First-principles data

| Crystal | Case | Functional | Remark | CTL (0/-1) relative to the m-ZrO2 VBM [eV] |
|---|---|---|---|---|
| O vacancy near the interface of monoclinic ZrO2(001) on amorphous SiO2 | mixed Si/Zr coordination (1 Si, 1 Zr), 0.6 Å inside a-SiO2 from interface 2 | HISS | one site in one model; the same calculation in HSE06 missed its lab check | 5.68 |